DFT results

| Formula | Space group | Theory | Remark | Result |
|---|---|---|---|---|
| ZnCoFe4O8 | F-43m | HSE | - | mean atomic volume 10.7 Å³ per atom |
| cubic intermetallic Ta2MoOs | F-43m, cubic | r²SCAN | - | crystallographic density D_x 16.62 g cm⁻³; E_hull (compound itself excluded from the hull) 311 meV per atom; E_coh 7.56 eV/atom; density of states at the Fermi level 0.82 per eV per atom |
| cubic intermetallic PaPd2Sn | Fm-3m, cubic | r²SCAN | - | crystallographic density D_x 11.69 g cm⁻³; E_coh 5.08 eV/atom; density of states at the Fermi level 0.47 per eV per atom |
| orthorhombic aluminum vanadium oxide (Al2VO5) | Cmcm, orthorhombic | r2SCAN+U+rVV10 | the magnetic order is undecided | magnetic moment per atom 0.12 μ_B/atom |
| cubic Na3OCl(310) surface | Pm-3m, cubic | r²SCAN | - | specific surface energy 0.55 J m-2 |
| orthorhombic uranium cobalt germanide (U3Co2Ge7) | Cmmm, orthorhombic | r²SCAN | - | computed bandgap energy 0.00 eV |
| Ruddlesden-Popper Sr3Fe2O6 | - | HSE | - | computed smallest direct gap 3.56 eV |
| tetragonal barium scandium fluoride (Ba3Sc2F12) | P4/mbm, tetragonal | r²SCAN | - | mean atomic volume 14.8 Å³ per atom |